According to DFT-PBEsol, MgSc₂Au (P4/mmm, No. 123) has an E_f of -0.45 eV per atom.

According to DFT-PBEsol, Hg₇Se₅Te₂ (R3m, No. 160) has an E_f of -0.18 eV per atom.

According to DFT (LDA), AgAuCuZn (Pmmm, No. 47) has an E_f of -0.12 eV per atom.

At the rVV10 level, MgPb₃SnS₅ (R3m, No. 160) (remark: doubtful: it includes the strain energy of another functional's geometry) shows an E_f of -0.82 eV per atom.

At the vdW-DF-C09 level, K₃TaTe₄ (I4̄3m, No. 217) shows an E_f of -0.79 eV per atom.

At the SevenNet-l3i5 (machine-learned potential) level, B₄PAsSb₂ (I4̄2m, No. 121) shows an E_f of 0.11 eV per atom.

According to PET-MAD-S 1.6+D3(BJ) (machine-learned potential), Li5PS (P4/mmm) has an E_f of -1.12 eV per atom.

At the r2SCAN+SOC level, Y₂Cu₃Zn (Cm, No. 8) shows an E_f of -0.30 eV per atom.

According to PET-OMat-S (machine-learned potential), GdSc4 (I4/mmm) has an E_f of 0.06 eV per atom.

At the DFT-PBEsol level, CuAu₃Ag₈ (C2/m, No. 12) shows an E_f of -0.01 eV per atom.

According to RPA@r2SCAN, Al2PSbO8 (Cmmm) has an E_f of -2.44 eV per atom.

According to DFT (LDA), Co₂Pt₂NiAl (P4mm, No. 99) (remark: doubtful: it includes the strain energy of another functional's geometry) has an E_f of -0.23 eV per atom.

At the RPA@r2SCAN level, TiNb (Pm-3m) shows an E_f of 0.11 eV per atom.

At the DFT-PBEsol level, Sc₂PtCuAl₄ (Amm2, No. 38) shows an E_f of -0.73 eV per atom.

According to MACE-MPA-0 (machine-learned potential), Ta2Mo3IrAl2 (P4mm) has an E_f of -0.25 eV per atom.

According to RPA@r2SCAN, La₂CoSn (R3m, No. 160) has an E_f of -0.26 eV per atom.

At the SevenNet-0 (machine-learned potential) level, Mg₂YFe₂ (I4/mmm, No. 139) shows an E_f of 0.25 eV per atom.

At the DFT-PBEsol level, CsAg₂RhF₆ (R3̄, No. 148) shows an E_f of -1.53 eV per atom.

According to optB88-vdW, PbSi2Ge3 (P3m1) has an E_f of 0.22 eV per atom.

At the hybrid DFT (HSE06) level, AgCu₂PS₄ (I4̄2m, No. 121) shows an E_f of -0.37 eV per atom.

According to DFT-PBEsol, LiBaScAs2 (I-4m2) has an E_f of -1.12 eV per atom.

At the DFT-PBEsol level, CuAuSn (R3̄m, No. 166) shows an E_f of -0.03 eV per atom.

At the PET-OMAD-S (machine-learned potential) level, NaCaCdAs (F-43m) shows an E_f of -0.47 eV per atom.

According to DFT (LDA), ordered GeSe₀.₅S₀.₅ (Cm, No. 8) (remark: doubtful: it includes the strain energy of another functional's geometry) has an E_f of -0.28 eV per atom.